transition-state theory on r2SCAN+rVV10 gives the reaction O-H* + InMe3 → O-InMe2* + CH4 (first ligand exchange) on GaAs(110) surface with every top-layer Ga capped by one OH and every top-layer As capped by one H (1.35 nm² supercell) (remark: this method missed its lab check on barriers) a log10 k (s⁻¹) for barrier crossing from the adsorbed state, 300 °C of 7.6 and a log10 k (s⁻¹) for barrier crossing from the adsorbed state, 400 °C of 8.4.
transition-state theory on HSE06-D3(BJ)//r2SCAN+rVV10 gives the reaction O-H* + O-ZnCl* → (O)2Zn* + HCl (later ligand exchange; following O-H* + ZnCl2 → O-ZnCl* + HCl; the grafted Zn is bonded to one O and one OH of the surface) on amorphous SiO2 with 4.1 OH per nm² (1.45 nm² cell) (remark: r2SCAN+rVV10 missed its lab check on barriers; a lower path may exist; may be largely strain; one patch of a glass that a learned potential made; the products lie above the transition state; the saddle may be that of another motion) a base-10 logarithm of the barrier-crossing rate constant in s⁻¹ at 100 °C of -8.1, a base-10 logarithm of the barrier-crossing rate constant in s⁻¹ at 200 °C of -3.5, a base-10 logarithm of the barrier-crossing rate constant in s⁻¹ at 300 °C of -0.5 and a base-10 logarithm of the barrier-crossing rate constant in s⁻¹ at 400 °C of 1.6.
transition-state theory on RPBE//r2SCAN+rVV10 predicts that the reaction H* + H* → H2(g) (recombinative desorption) at two bonded surface atoms (C-H and C-H) on C(110):H diamond (1.07 nm² supercell) (remark: r2SCAN+rVV10 missed its lab check on barriers; a spin crossing wasn't calculated; its electronic state is in doubt; the saddle may be that of another motion) has a base-10 logarithm of the barrier-crossing rate constant in s⁻¹ at 700 °C of -4.5, a base-10 logarithm of the barrier-crossing rate constant in s⁻¹ at 900 °C of -1.0 and a base-10 logarithm of the barrier-crossing rate constant in s⁻¹ at 1100 °C of 1.4.
transition-state theory on r2SCAN+rVV10 predicts that the reaction ZrCl4 → ZrCl3* + Cl* (dissociative adsorption) on bare amorphous InGaZnO4 (1.16 nm² cell) (remark: this method missed its lab check on barriers; one patch of a glass that a learned potential made) has a log10 k for the surface reaction of the adsorbed reactant (k in s⁻¹, 100 °C) of 6.2, a log10 k for the surface reaction of the adsorbed reactant (k in s⁻¹, 200 °C) of 7.4, a log10 k for the surface reaction of the adsorbed reactant (k in s⁻¹, 300 °C) of 8.3 and a log10 k for the surface reaction of the adsorbed reactant (k in s⁻¹, 400 °C) of 8.8.
transition-state theory on rev-vdW-DF2//r2SCAN+rVV10 gives the reaction BCl3 → BCl2* + Cl* (dissociative adsorption) on pristine Ta(110) surface (1.23 nm² supercell) (remark: r2SCAN+rVV10 missed its lab check on barriers) a log10 k (s⁻¹) for barrier crossing from the adsorbed state, 100 °C of 11.9 and a log10 k (s⁻¹) for barrier crossing from the adsorbed state, 200 °C of 12.1.
transition-state theory on RPBE//r2SCAN+rVV10 gives the reaction Ge2H5* + H* → GeH2* + GeH4(g) (elimination from an adsorbed fragment; the group's GeH3 leaves with the other site's H, and its Ge atom bonds to that site) at the two atoms of one dimer (Ge-Ge2H5 and Ge-H) on otherwise passivated Si(001)-(2×1):H surface (cell area 2.36 nm²) (remark: not checked against measurements; this method's largest rise lies between other states) a common logarithm of the barrier-crossing rate coefficient in s⁻¹ at 400 °C of -0.8, a common logarithm of the barrier-crossing rate coefficient in s⁻¹ at 600 °C of 2.7, a common logarithm of the barrier-crossing rate coefficient in s⁻¹ at 800 °C of 5.0 and a common logarithm of the barrier-crossing rate coefficient in s⁻¹ at 1000 °C of 6.5.
transition-state theory on ωB97M-V//r2SCAN+rVV10 gives the reaction O-H* + ZrCl4 → O-ZrCl3* + HCl (first ligand exchange) on hydroxylated hexagonal La2O3(0001), with 10.0 OH per nm² (1.20 nm² cell) (remark: r2SCAN+rVV10 missed its lab check on barriers; a higher saddle may lie on the way; the products lie above the transition state) a log10(k/s⁻¹) from an intermediate at 100 °C of 2.4, a log10(k/s⁻¹) from an intermediate at 200 °C of 4.7, a log10(k/s⁻¹) from an intermediate at 300 °C of 6.3 and a log10(k/s⁻¹) from an intermediate at 400 °C of 7.3.
transition-state theory on rev-vdW-DF2//r2SCAN+rVV10 gives the reaction Sb(CH3)3(g) → Sb(CH3)2* + CH3* (dissociative adsorption; Sb(CH3)2 goes to the P atom and CH3 to the In atom) at two top atoms that face each other across a trough (bare In and bare P) on clean InP(110) (1.47 nm² cell) (remark: r2SCAN+rVV10 missed its lab check on barriers) a log10 k for the surface reaction of the adsorbed reactant (k in s⁻¹, 400 °C) of 4.8, a log10 k for the surface reaction of the adsorbed reactant (k in s⁻¹, 550 °C) of 6.2 and a log10 k for the surface reaction of the adsorbed reactant (k in s⁻¹, 700 °C) of 7.2.
transition-state theory on rev-vdW-DF2//r2SCAN+rVV10 predicts that the reaction AsH2C(CH3)3(g) → AsHC(CH3)3* + H* (dissociative adsorption) at neighbouring atoms of two dimers in one row (bare Si and bare Si) on clean Si(001) 2×1 (2.36 nm² supercell) (remark: r2SCAN+rVV10 missed its lab check on barriers; the path was followed in a higher electronic state) has a log10 k (s⁻¹) for barrier crossing from the adsorbed state, 400 °C of 10.6 and a log10 k (s⁻¹) for barrier crossing from the adsorbed state, 600 °C of 11.2.
transition-state theory on HSE06-D3(BJ)//r2SCAN+rVV10 predicts that the reaction O-H* + O-SiH(NMe2)2* → (O)2SiH(NMe2)* + HNMe2 (later ligand exchange; following O-H* + SiH(NMe2)3 → O-SiH(NMe2)2* + HNMe2; the grafted Si is bonded to one O of the surface) on monoclinic HfO₂(1̄11) hydroxylated to 2.3 terminal OH/nm² and 2.3 bridging OH/nm² (cell area 1.31 nm²) (remark: r2SCAN+rVV10 missed its lab check on barriers; a higher saddle may lie on the way; other bonds change too) has a common logarithm of the barrier-crossing rate coefficient in s⁻¹ at 100 °C of 2.0, a common logarithm of the barrier-crossing rate coefficient in s⁻¹ at 200 °C of 4.5, a common logarithm of the barrier-crossing rate coefficient in s⁻¹ at 300 °C of 6.1 and a common logarithm of the barrier-crossing rate coefficient in s⁻¹ at 400 °C of 7.3.
transition-state theory on RPBE//r2SCAN+rVV10 predicts that the reaction O-AlBr2* + H2O → O-AlBr(OH)* + HBr (co-reactant's ligand exchange; following O-H* + AlBr3 → O-AlBr2* + HBr; the grafted Al is bonded to one O and two OH of the surface) on hydroxylated α-Al2O3(0001), with 15.3 bridging OH per nm² (1.37 nm² cell) (remark: r2SCAN+rVV10 missed its lab check on barriers; a lower path may exist; the products lie above the transition state; the saddle may be that of another motion) has a log10 k (s⁻¹) for barrier crossing from the adsorbed state, 300 °C of 11.2.
transition-state theory on rev-vdW-DF2//r2SCAN+rVV10 predicts that the etch step (*N)(*O)2Si(NH2) + HF(g) + HF(g) → (*N)(*O)SiF(NH2) + *OH + HF(g) (HF breaking the Si-O back bond, with a second HF as the proton's relay) on non-crystalline Si₂N₂O with functional groups at areal densities of 1.7 nm⁻² (NH₂), 3.4 nm⁻² (OH) and 3.4 nm⁻² (NH) (at the Si atom initially bonded to two O (1.63, 1.64 Å) and two N (1.71, 1.72 Å), 1.63 Å bond cleaved, 1.18 nm² surface cell) (remark: r2SCAN+rVV10 missed its lab check on barriers; a higher saddle may lie on the way; its edge-sharing tetrahedra may be unusually reactive; one patch of a glass that a learned potential made; one site of one small amorphous model; the products lie above the transition state; the surface is metastable, as it has a lower form) has a log₁₀ of the surface reaction rate constant k (s⁻¹) from the adsorbed state at 25 °C of -9.1, a log₁₀ of the surface reaction rate constant k (s⁻¹) from the adsorbed state at 250 °C of 0.2 and a log₁₀ of the surface reaction rate constant k (s⁻¹) from the adsorbed state at 600 °C of 5.1.
transition-state theory on HSE06-D3(BJ)//r2SCAN+rVV10 gives the reaction NH2(g) + H* → NH3(g) (abstraction by a radical) at a surface Si atom on H-terminated 3C-SiC(001)-(2×1) (1.52 nm² supercell) (remark: r2SCAN+rVV10 missed its lab check on barriers; a higher saddle may lie on the way; an electron probably moves on adsorption; its electronic state is in doubt; other bonds change too; the surface has already gained unpaired spins) a log10 k (s⁻¹) for barrier crossing from the adsorbed state, 1100 °C of 9.7, a log10 k (s⁻¹) for barrier crossing from the adsorbed state, 1350 °C of 10.7 and a log10 k (s⁻¹) for barrier crossing from the adsorbed state, 1600 °C of 11.5.
transition-state theory on HSE06-D3(BJ)//r2SCAN+rVV10 gives the etch step (*Ge)2(*GeH)Ge(OH) + HF(g) + HF(g) → (*Ge)2GeF(OH) + *GeH2 + HF(g) (HF breaking the Ge-Ge dimer bond, with a second HF as the proton's relay) on Ge(100)-(2×1), with one OH and one H on each dimer, and every OH on the same side of the row (at the Ge that starts bonded to O at 1.80, Ge at 2.44, Ge at 2.45 and Ge at 2.51 Å, whose 2.51 Å bond breaks, 1.28 nm² cell) (remark: r2SCAN+rVV10 missed its lab check on barriers; the relay never takes the proton) a log₁₀ of the surface reaction rate constant k (s⁻¹) from the adsorbed state at 25 °C of -16.4, a log₁₀ of the surface reaction rate constant k (s⁻¹) from the adsorbed state at 250 °C of -3.4 and a log₁₀ of the surface reaction rate constant k (s⁻¹) from the adsorbed state at 600 °C of 3.6.
transition-state theory on r2SCAN+rVV10 predicts that the ligand transfer O* + MoF6 → O-MoF5* + F*, which hands F to a top Ti atom (originally bonded to 5 O) on clean TiO₂(110) (rutile) (1.15 nm² supercell) (remark: not checked against measurements; a barrierless path may exist; its electronic state is in doubt; sensitive to the slab's thickness) has a log10 k (k in s⁻¹) at 150 °C, starting from the adsorbed state of 6.7, a log10 k (k in s⁻¹) at 250 °C, starting from the adsorbed state of 7.7 and a log10 k (k in s⁻¹) at 350 °C, starting from the adsorbed state of 8.3.
transition-state theory on rev-vdW-DF2//r2SCAN+rVV10 gives the reaction P (second layer) + Ge (top layer) → P (top layer) + Ge (second layer) (direct exchange between the top two layers; the two bonded atoms swap places directly, with no adatom or vacancy to help) on clean Ge(001) 2×1 (2.56 nm² supercell) (remark: not checked against measurements; its electronic state is in doubt; the reference surface relaxed to a lower form) a base-10 logarithm of the barrier-crossing rate constant in s⁻¹ at 300 °C of 1.9, a base-10 logarithm of the barrier-crossing rate constant in s⁻¹ at 400 °C of 3.6 and a base-10 logarithm of the barrier-crossing rate constant in s⁻¹ at 500 °C of 4.9.
transition-state theory on r2SCAN+rVV10 predicts that the etch step (*N)2(*NH)Si(NH2) + HI(g) → (*N)2(*NH)SiI + NH3(g) (HI replacing NH2) on β-phase Si₃N₄(0001) with mixed surface termination, 6.0 NH₂ plus 6.0 NH per nm² (1.50 nm² supercell) (remark: this method missed its lab check on barriers; a higher saddle may lie on the way; the saddle covers only a later part of the step; the saddle may be that of another motion) has a log10 k (k in s⁻¹) at 25 °C, starting from the adsorbed state of -19.0, a log10 k (k in s⁻¹) at 250 °C, starting from the adsorbed state of -4.9 and a log10 k (k in s⁻¹) at 600 °C, starting from the adsorbed state of 2.7.
transition-state theory on RPBE//r2SCAN+rVV10 predicts that the reaction TiCl4 → TiCl3* + Cl* (dissociative adsorption) on bare ZrO₂(1̄11) (monoclinic) (cell area 1.33 nm²) (remark: r2SCAN+rVV10 missed its lab check on barriers) has a log10 k for the surface reaction of the adsorbed reactant (k in s⁻¹, 100 °C) of 5.9, a log10 k for the surface reaction of the adsorbed reactant (k in s⁻¹, 200 °C) of 7.3, a log10 k for the surface reaction of the adsorbed reactant (k in s⁻¹, 300 °C) of 8.2 and a log10 k for the surface reaction of the adsorbed reactant (k in s⁻¹, 400 °C) of 8.8.
transition-state theory on ωB97M-V//r2SCAN+rVV10 predicts that the reaction N2H4(g) → N2H3* + H* (dissociative adsorption; N2H3 goes to the In atom and H to the N atom) at two bonded surface atoms (bare In and bare N) on InN(112̄0) surface without adsorbates (1.40 nm² supercell) (remark: r2SCAN+rVV10 missed its lab check on barriers; a higher saddle may lie on the way; this method's largest rise lies between other states) has a log10 k (s⁻¹) for barrier crossing from the adsorbed state, 400 °C of 5.2, a log10 k (s⁻¹) for barrier crossing from the adsorbed state, 550 °C of 6.7 and a log10 k (s⁻¹) for barrier crossing from the adsorbed state, 700 °C of 7.8.
transition-state theory on rev-vdW-DF2//r2SCAN+rVV10 gives the reaction WF6 → WF5* + F* (dissociative adsorption) on clean (001) facet of monoclinic WO₃ (1.08 nm² supercell) (remark: r2SCAN+rVV10 missed its lab check on barriers) a log10 k (s⁻¹) for barrier crossing from the adsorbed state, 300 °C of 6.1 and a log10 k (s⁻¹) for barrier crossing from the adsorbed state, 400 °C of 6.9.
transition-state theory on RPBE//r2SCAN+rVV10 gives the reaction H* + H* → H2(g) (recombinative desorption) at two bonded surface atoms (Ga-H and P-H) on otherwise clean GaP(110) (1.25 nm² cell) (remark: r2SCAN+rVV10 missed its lab check on barriers; a higher saddle may lie on the way) a common logarithm of the barrier-crossing rate coefficient in s⁻¹ at 400 °C of 1.6, a common logarithm of the barrier-crossing rate coefficient in s⁻¹ at 550 °C of 3.7 and a common logarithm of the barrier-crossing rate coefficient in s⁻¹ at 700 °C of 5.2.
transition-state theory on HSE06-D3(BJ)//r2SCAN+rVV10 gives the reaction H* + H* → H2(g) (recombinative desorption) at two neighbouring top atoms (Ge-H and Sn-H) on H-covered Ge(111) (1.25 nm² cell) (remark: r2SCAN+rVV10 missed its lab check on barriers) a base-10 logarithm of the barrier-crossing rate constant in s⁻¹ at 300 °C of -0.3, a base-10 logarithm of the barrier-crossing rate constant in s⁻¹ at 400 °C of 1.7 and a base-10 logarithm of the barrier-crossing rate constant in s⁻¹ at 500 °C of 3.2.